DFT results

crystal & symmetry & system & functional & DOS within ~0.2 eV of EF [states/eV per atom] \\
\hline
W3Mo2Ru3 & Pm & P = 5 GPa & DFT-LDA & 0.997 \\
MgIn2SnO6 & P-6m2 & - & DFT (PBEsol) & 0.273 \\
GaAlNBi & P3m1 & - & HSE06 hybrid DFT & 0.223 \\
Ag4Mg5Tl & P4/mmm & +4.5% biaxial strain in the (001) plane & HSE06 hybrid DFT & 0.287 \\